wurtzite Al₀.₆₇Sc₀.₃₃N(0001) thin-film capacitor with its top and bottom Mo(110) electrodes shorted together, 8 cation planes thick, ordered alloy with zigzag chains of the rarer cation, at -1% biaxial strain, bcc Mo strained to fit the film, abrupt single-domain model, at the interface that the polarization points toward
functional: r2SCAN+rVV10
remark: not checked against measurements; the electrode is strained by up to 5.3%; the film reconstructed here
2D density of N(film)···Mo(electrode) close contacts: 3.7 per nm²
minimum N(film)–Mo(electrode) interatomic distance d_min: 2.30 Å
average length of interfacial contacts between N atoms of the film and Mo atoms of the electrode: 2.40 Å
2D density of Al(film)···Mo(electrode) close contacts: 19.7 per nm²
minimum Al(film)–Mo(electrode) interatomic distance d_min: 2.60 Å
average length of interfacial contacts between Al atoms of the film and Mo atoms of the electrode: 2.99 Å